Calculated properties

| Formula | Case | Method | Remark | Result |
|---|---|---|---|---|
| F-passivated Ge(111) | reaction H2(g) + F* → H* + HF(g) (exchange with a surface group; the two bonds swap partners) at a surface Ge atom, 1.25 nm² cell | HSE06-D3(BJ)//r2SCAN+rVV10 with a CCSD(T) cluster correction | not checked against measurements | adsorption energy before reaction (negative if bound) -0.05 eV; reaction energy (from the separated reactants to the separated products) -0.03 eV |
| Si-rich a-SiN:H with 13 at.% H (Si₅₂N₅₆H₁₆ model) | reaction Si-N + H2 → Si-H + H-N of one molecule with one Si-N bond, at one 1.85 Å bond picked for a low transition state, with the attacked Si bonded to 4 N, and the leaving N to 3 Si at angles of 110° and 131° to the bond | rev-vdW-DF2 on r2SCAN+rVV10 geometries | the same calculation in r2SCAN+rVV10 missed its lab check on reaction energies; the glass is a bond-switching model | reaction energy (from the free gas and the empty glass, negative if favourable) -0.20 eV |